DFT results

r2SCAN+U gives Mn3 O8 Ti1 in Pm a magnetization M of 0.00 μ_B/atom. r²SCAN predicts that Rh3 Sb3 Sc4 in I-43d has a magnetization M of 0.00 μ_B/atom. r²SCAN predicts that CaSc2O3 in Immm has a magnetization M of 0.00 μ_B/atom. r²SCAN gives ordered In0.5Al1.5O3 in Pna21 a magnetization M of 0.00 μ_B/atom. r²SCAN predicts that Be4 O7 Se1 in F-43m has a magnetization M of 0.00 μ_B/atom. PBE0 gives HfSiO4 in P6422 a magnetization M of 0.00 μ_B/atom. rev-vdW-DF2 predicts that BeBCN3 in P1 has a magnetization M of 0.00 μ_B/atom. r2SCAN+rVV10 predicts that Bi1 Sb1 in Fm-3m has a magnetization M of 0.00 μ_B/atom. r²SCAN gives As1 Li1 O3 in R3c a magnetization M of 0.00 μ_B/atom. HSE06 gives K4 Sb10 Sn6 Zn7 in R3m a magnetization M of 0.00 μ_B/atom. r2SCAN+rVV10 gives Cl3 Cs1 Sb1 in Pm-3m a magnetization M of 0.00 μ_B/atom. r2SCAN+rVV10 gives CuCrS2 in R-3m a magnetization M of 0.00 μ_B/atom. r2SCAN+rVV10 predicts that ordered Ge0.5Si0.5 in Pnma has a magnetization M of 0.00 μ_B/atom. r²SCAN predicts that Br4 Cl6 Cs4 Mg3 in I4/mmm has a magnetization M of 0.00 μ_B/atom. r2SCAN+rVV10 gives Co2AlGe2 in P-4c2 a magnetization M of 0.20 μ_B/atom. r²SCAN gives Cs2TlGaTe4 in C2 a magnetization M of 0.00 μ_B/atom. r2SCAN+rVV10 gives La2 O1 Th1 in P4/nmm a magnetization M of 0.17 μ_B/atom. r2SCAN+rVV10 predicts that Mg1 Ru2 Ta1 in Fm-3m has a magnetization M of 0.00 μ_B/atom. HSE06 predicts that ordered Sr2AlTa0.375Nb0.625O6 in P4/mmm has a magnetization M of 0.00 μ_B/atom. r²SCAN gives Ba2 Nb1 O6 Sb1 in R3 a magnetization M of 0.00 μ_B/atom. r2SCAN+U predicts that As1 Fe1 O4 in Cmmm has a magnetization M of 0.00 μ_B/atom. r²SCAN predicts that Y3InRh4O12 in R3 has a magnetization M of 0.00 μ_B/atom. r²SCAN predicts that Ba3 O6 W1 in Fm-3m has a magnetization M of 0.00 μ_B/atom. r²SCAN predicts that C3 Hf2 Ti1 in P-3m1 has a magnetization M of 0.00 μ_B/atom.